Simulation summary

r2SCAN+rVV10 run on polar Pca2_1 Hf0.5Zr0.5O2(001) slab between the O faces of two RuO2(100) electrodes shorted together, 8 cation planes thick, ordered alloy, rutile RuO2 strained to fit the film, abrupt single-domain model, polarization counted from cubic fluorite, with 1/2 O added and 1/2 H added for each outermost cation at its top interface (remark: not checked against measurements; sensitive to spin; such voltages were far off in lab checks, mostly with the wrong sign) finished: built-in voltage (top electron barrier minus bottom, at zero displacement field) = 1.16 V
r2SCAN run on tetragonal Pt2Si in I4/mmm, free-standing wire, 0.45 nm across and running along [001],, wire stoichiometry Pt4Si2, 6 atoms in the 1D unit cell (remark: this method missed its lab check on elements' work functions; partly reconstructed from the ideal cut; counted from a Fermi level inside its gap) finished: work function = 4.52 eV
r2SCAN+rVV10 run on hydroxylated monoclinic HfO2(-111), with 2.3 terminal OH and 2.3 bridging OH per nm², N atom (in C4H12GaN2; bonded to 2 C and Ga, and to Hf of the surface; one of 2 alike) of the adsorbed product of the step O-H* + Ga(NMe2)3 → O-Ga(NMe2)2* + HNMe2, coverage 0.76 per nm² (remark: the product may have lower forms) finished: shortest bond length N-C = 1.47 Å, longest bond length N-C = 1.48 Å, bond length N-Ga = 1.90 Å, bond length N-Hf (to the surface) = 2.56 Å, height above the adsorbate-free surface's top heavy atom = 0.7 Å
HSE06 ΔSCF on r2SCAN+rVV10 geometries run on bare non-crystalline Al2O3, Cl atom (bonded to Si) of intact adsorbed SiH2Cl2, adsorbed at a surface density of 0.90 × 10¹⁴ per cm² (remark: its lab check passed, but had no case like this; one small patch, and a learned potential made the glass; at best metastable, as a reacted form is lower) finished: core-level Cl 2p3/2 binding energy (from the vacuum level of the adsorbate-free surface, calibrated to one measured line) = 206.45 eV